With optB88-vdW//rev-vdW-DF2, we obtain for MeCp adsorbed on Ir(211) (remark: the same calculation in rev-vdW-DF2 missed its lab check) a formation energy relative to CH4(g) and H2(g) of 3.64 eV.

Calculations on interstitial O in amorphous InGaZnO4 (cooled at 3 K/ps) (at a site where it rests at charge 0 as a peroxide ion, with O bonded to Zn at 1.97 Å, Ga at 2.11 Å, In at 2.29 Å, and O bonded to Zn at 2.08 Å, Zn at 2.14 Å, Fermi level at the conduction band minimum, against ½O2) with DD-PBE0 (remark: a learned potential made the glass; not checked against measurements, and a related check on crystals missed; a single hole may be bound too weakly; one site in one model) yield an E_form, charge state -1 of -0.09 eV.

With r²SCAN, we obtain for nitrogen substituting for oxygen in amorphous indium gallium zinc oxide (In:Ga:Zn = 1:1:2) (replacing O that was bonded to Zn at 1.93, 2.01 and 2.11 Å and In at 2.08 Å, Fermi energy at the conduction band edge, with respect to ½N2 and ½O2) (remark: a learned potential made the glass; not checked against measurements, and a related check on crystals missed; a single hole may be bound too weakly; one site in one model) an E_form, charge state 0 of 4.56 eV.

Calculations on adsorbed CH3C(CH2)NCHC on Si-terminated NiSi2(111) with RPBE//rev-vdW-DF2 (remark: the same calculation in rev-vdW-DF2 missed its lab check) yield a formation energy (gas-phase references: CH4, NH3, H2) of 7.88 eV.

With optB88-vdW//rev-vdW-DF2, we obtain for SiIN(C(CH3)(NCH3))(CH3) on Co/Si-terminated CoSi(100) (remark: the same calculation in rev-vdW-DF2 missed its lab check; an adsorbate has partly split; close to its periodic image, so may depend on the cell's size) a formation energy against CH4(g), NH3(g), SiH4(g), HI(g) and H2(g) of 0.86 eV.

Calculations on adsorbed AlH(Me-amd) on rhodium (111) (Me-amd: N,N'-dimethylacetamidinate) with RPBE//rev-vdW-DF2 (remark: the same calculation in rev-vdW-DF2 missed its lab check) yield an E_form using solid Al and CH4, NH3 and H2 gases as references of 2.68 eV.

With RPBE//rev-vdW-DF2, we obtain for adsorbed C2H5 on Si-terminated Mo5Si3(110) (remark: the same calculation in rev-vdW-DF2 missed its lab check) a formation energy relative to CH4(g) and H2(g) of 1.32 eV.

Calculations on Cu(CH3C(CH2)CH3) adsorbed on Al-terminated θ-CuAl2(001) with r²SCAN+rVV10//rev-vdW-DF2 (remark: the same calculation in rev-vdW-DF2 missed its lab check) yield a formation energy E_f with respect to solid copper and gaseous CH4 and H2 of 3.04 eV.